DFT-HSE06 gives La2Gd4O9 in C2/m a calculated bandgap of 4.94 eV.
DFT-HSE06 gives trigonal MgPtTeO6 in P-31c a calculated bandgap of 4.00 eV.